Within r²SCAN, an O atom (bonded to 2 In, 1 Ga and 1 Zn; 3.96 Å from the defect) at an O vacancy holding one H (charge +1; as H on metal; the missing O was bonded to 2 In and 1 Zn; nearest metals In at 1.9 Å, Zn at 2.3 Å, In at 2.6 Å, Ga at 2.9 Å and Ga at 3.3 Å) in In-Ga-Zn oxide (amorphous, 3:2:1 metal atomic ratio) (remark: such values missed their lab check; a learned potential made the glass; includes a lasting rearrangement of the glass) is found to have a nuclear quadrupole coupling constant C_Q of ¹⁷O of 1.03 MHz and a quadrupolar asymmetry parameter ηQ of 0.39. Ca,O-codoped wurtzite Al0.75Sc0.25N with 4.17% of the cation sites occupied by Ca and 4.17% of the anion sites by O (cell and ions relaxed to zero stress, single Al34Sc12Ca2N46O2 SQS cell) was studied in r²SCAN (remark: the same calculation in r2SCAN+rVV10 missed its lab check), where its kt^2 equals 15.0 %. Within r²SCAN+rVV10, GaMe adsorbed on bare Cu(111) (coverage 1.14 × 10¹⁴ cm⁻², molecular state) (remark: this method missed its lab check) is found to have an adsorption energy E_ads (negative = exothermic) of -2.80 eV. the gas-phase reaction Al(CH3)3 + SiH(OSiH3)3 → AlH(CH3)2 + Si(CH3)(OSiH3)3 (second reactant: a molecular model of a hydride; surface modeled: silica) was studied in ωB97X-D3(BJ), where its reaction entropy change ΔS at 298 K and a pressure of 1 bar equals -3.5 J/(mol K) and its ΔZPVE from reactants to products equals -1.3 kJ/mol. chlorine atom replacing aluminum at the Σ3 [1-10](111) symmetric tilt grain boundary in NiAl of CsCl type (solute coverage of one atom per 0.57 nm²) was studied in r²SCAN (remark: not checked against measurements), where its ΔW_sep per solute atom (Rice-Wang), solute at the most stable site of either fracture surface, negative for embrittlement equals -4.42 eV, its ΔW_sep (solute at its lowest-energy fracture-surface site) equals -1.25 J m⁻² and its E_seg^FS (substitutional in bulk NiAl → lowest-energy site on either fracture surface, negative = bound) equals -5.43 eV. The reaction AsH* → As* + H* (decomposition of an adsorbed fragment; the group's H moves to a surface Si atom that is two bonds from its site) bridging the two atoms of one dimer (Si and Si) on Si(001) 2×1 surface without co-adsorbates (in-plane supercell area 2.36 nm²) was studied in rev-vdW-DF2//r²SCAN+rVV10 (remark: r2SCAN+rVV10 missed its lab check on barriers; a spin crossing wasn't calculated; the path was followed in a higher electronic state), where its activation energy equals 0.70 eV. Within GGA-PBEsol, the Sr2TiO4 member of the Ruddlesden-Popper homologous series ((001) film at +2% biaxial strain, space group Fmm2) (remark: not checked against measurements) is found to have a theoretical band gap of 1.9 eV. the reaction B2* → 2 B* on Si-terminated tetragonal WSi2(112) was studied in rev-vdW-DF2 (remark: this method missed its lab check; the surface itself rearranges; the barrier may be too low, as DFT didn't follow the whole path), where its activation energy (Ea) relative to the adsorbed reactant state equals 1.64 eV. interstitial H near the interface of Si3N4 on the polar faces of Al0.25Ga0.75N (a-Si3N4 on N-face Al0.25Ga0.75N(000-1), interface 2, 5.4 Å into the Si3N4, q = +1: bonded to 1 N, q = -1: bonded to 1 Si) was studied in HISS (remark: one site in one model; shallow levels aren't counted), where its stable charge state at the VBM of Al0.25Ga0.75N equals 1 e and its q (EF at Al0.25Ga0.75N CBM) equals -1 e. Within ωB97M-V//PBE0-D3(BJ), the gas-phase reaction Ir(MeCp)(chd) → IrH(chd) + cyclo[C(CH2)CHCHCHCH] (chd: 1,3-cyclohexadiene) (remark: this method missed its lab check on main-group barriers; the saddle lies below the separated products; a bond opens before this saddle, over an unknown barrier) is found to have a one-step enthalpy of activation, 298 K of 213.6 kJ/mol. the reactant complex of the gas-phase reaction Zr(N(CH3)2)4 + SiH3NHSiH3 → Zr(N(SiH3)2)(N(CH3)2)3 + HN(CH3)2 (singlet; second reactant: a molecular model of an imide bridge; surface modeled: silicon nitride) was studied in PW6B95-D3(BJ)//ωB97X-D3(BJ) (remark: not checked against measurements), where its 298 K enthalpy referenced to the isolated reactants equals -47.0 kJ/mol. one Nb atom on a free-standing trigonal-prismatic (1H) WSe2 monolayer missing one Se atom from its upper face (adsorbed from above) was studied in r²SCAN+rVV10, where its Bader charge of Nb equals 0.82 e, its Hirshfeld-partitioned spin magnetization on Nb equals 0.83 Bohr magnetons, its net spin moment equals 1 Bohr magnetons, its shortest Nb–W distance d_min equals 2.63 Å and its shortest Nb–Se distance d_min equals 2.98 Å. Within ωB97M-V/SMD//B3LYP-D4 with 12 explicit outer waters and a learned potential's vibrations, the aqueous conversion of [In(C2H3O2)(OH)(H2O)4]⁺ (octahedral, singlet, ligand bound by 1 carboxyl O) to [In(C2H3O2)(OH)(H2O)5]⁺ (pentagonal bipyramidal, singlet, ligand bound by 1 carboxyl O) (balanced by liquid water; ligand, in any protonation state: acetate) (remark: not checked against measurements; unsure by about 10 kJ/mol) is found to have a ΔG° at 25 °C of 22.0 kJ/mol. Within binary-encounter-Bethe (BEB) theory on Hartree-Fock orbitals with an ωB97M-V threshold, gaseous Si(SiMe3)Cl3 (name: trichloro(trimethylsilyl)silane) (remark: not checked against measurements) is found to have an electron-impact TICS at 10 eV of 0.0438 Å², an electron-impact TICS at 12 eV of 0.394 Å², an electron-impact TICS at 15 eV of 2.29 Å², an electron-impact TICS at 20 eV of 7.88 Å², an electron-impact TICS at 30 eV of 15.7 Å² and an electron-impact TICS at 50 eV of 22.0 Å². Within HSE06 on r²SCAN geometries, an O atom (bonded to 4 In; 3.18 Å from the defect) at an O vacancy (charge +2; the missing O was bonded to 2 In and 2 Zn; nearest metals In at 2.5 Å, Zn at 2.6 Å, Zn at 2.6 Å, Zn at 2.6 Å and In at 2.7 Å) in In-Ga-Zn oxide (amorphous, 5:1:6 metal atomic ratio) (remark: such values missed their lab check; a learned potential made the glass) is found to have a nuclear quadrupole coupling constant C_Q of ¹⁷O of 3.92 MHz. The reaction Al* + F* + HCOOH(g) → Al(HCOO)* + HF(g) at a top Al atom (originally bonded to 3 F and 3 O) on fluorinated α-Al2O3 (0001) surface with an F coverage of 10.2 nm⁻² (reconstructed surface, 1.37 nm² cell) was studied in r²SCAN+rVV10 (remark: not checked against measurements; the starting site has a lower form; the surface has many rebuilt forms, and lower ones may exist), where its reaction energy for uptake of the ligand equals -0.88 eV. The reaction O(g) → O(surface) on clean Ru(0001) surface after uptake of 4.0 O atoms/nm² (0.76 nm² slab cell) was studied in r²SCAN+rVV10 (remark: this method missed its lab check), where its cumulative average reaction energy up to this coverage, starting from zero equals -6.11 eV. the gas-phase reaction TeH(NEtMe) → TeH + NEtMe was studied in PBE0-D3(BJ) (remark: not checked against measurements; spin-orbit coupling is treated only roughly), where its BDE_298 equals 158.3 kJ/mol and its molar reaction entropy Δ_rS_m at 298 K and 1 bar equals 161 J/(mol K). Within harmonic transition-state theory on RPBE//rev-vdW-DF2, the CHC(C)C* fragmentation step giving CCC* + CH* on an Ni(111) slab is found to have a log10(kf/s⁻¹) at 200 °C of 7.4, a log10(kf/s⁻¹) at 300 °C of 8.5, a log10(kf/s⁻¹) at 400 °C of 9.3 and a log10 of the reverse reaction rate per site in s⁻¹ at unit coverages and 300 °C of 3.9. hydrolytic cleavage of the silicon–germanium bond of the SiGe model compound SiH2(GeH3)-GeH3 by H3O⁺ in aqueous acid (3 more waters included explicitly, 1 mol dm⁻³ etchant, proceeds directly with no adduct) was studied in LC-ωPBE-D3(BJ)/SMD//B3LYP-D4 (remark: this method missed its lab check; probably too high, as the hydronium must stay beside the bond; ωB97M-V's barriers for Ge and SiGe are far above those from measured etch rates), where its Gibbs free energy of activation ΔG‡ at 25 °C for the greatest climb from the reactants or any previously reached minimum equals 177.4 kJ/mol and its log10 k (Eyring, per bond, k in s⁻¹, 25 °C, 1 M etchant) equals -18.3. a short-circuited SrNbO3/KNbO3/SrNbO3 (001) capacitor with a tetragonal P4mm film and NbO2-terminated electrodes (17 cation planes thick, ending in KO, cubic perovskite SrNbO3 strained to fit the film, abrupt single-domain model, polarity named as it started) was studied in PBEsol with a finer k-mesh on r²SCAN+rVV10 geometries (remark: the same calculation in HSE06 missed its lab check; the film lost most of its polarization as it relaxed; sensitive to the k-mesh; carriers spilled into the film in r2SCAN+rVV10, so barriers and fields reflect a pinned band edge, not the interface; rough, as the potential in the film isn't linear), where its electron Schottky barrier height with polarization pointing away from the interface equals -0.40 eV, its electron barrier height for polarization directed toward the interface equals -0.44 eV, its depth of the valence-band maximum below the electrode Fermi level (P away from the interface) equals 1.91 eV and its p-type SBH (polarization into the interface) equals 1.96 eV. The reaction H* + H* → H2(g) (recombinative desorption) at two neighbouring top atoms (Ga-H and Ga-H) on H-covered GaN(0001), strained by −3.0% in its plane (three-quarters of the surface atoms H-terminated, A = 0.99 nm² per cell) was studied in rev-vdW-DF2//r²SCAN+rVV10 (remark: not checked against measurements), where its reaction energy including product desorption equals 2.24 eV, its reaction energy to the adsorbed products, before desorption equals 2.10 eV and its desorption energy of the gaseous product equals 0.13 eV. A Ga atom (bonded to 4 O; 3.74 Å from the defect) at interstitial H (charge -1; as a hydroxyl; nearest metals Ga at 2.6 Å, In at 2.7 Å, In at 2.8 Å, In at 2.9 Å and Zn at 2.9 Å) in In-Ga-Zn oxide (amorphous, 1:4:1 metal atomic ratio) was studied in r²SCAN (remark: not checked against measurements; a learned potential made the glass; metals trap two of the electrons, and in HSE06 such forms are almost never as stable as charge +1; includes a lasting rearrangement of the glass; without the cell's charged background, about 0.2 eV higher per unit of positive charge; with the core hole its sign may differ), where its initial-state gallium 1s core-electron binding energy minus its mean value in the film without defects equals -0.41 eV and its initial-state Ga 1s core-level binding energy shift relative to the same atom in the defect-free structure equals -0.12 eV. Within ωB97M-V//r²SCAN+rVV10, the reaction SiH4(g) + H* → SiH3* + H2(g) (exchange with a surface group; the molecule's H atom bonds to the surface group's H atom, and the rest of the molecule stays on the surface) at a surface P atom on H-covered, 2×2-reconstructed InP(001) surface (one H adsorbed on each dimer, 1.39 nm² slab cell) (remark: not checked against measurements) is found to have an energy barrier measured from the adsorbed state of 2.08 eV, a TS energy vs. separated reactants of 1.71 eV, a backward barrier from the adsorbed products of 1.28 eV and an overall kinetic barrier for reaction and desorption (largest cumulative climb between any state and a later one) of 2.08 eV.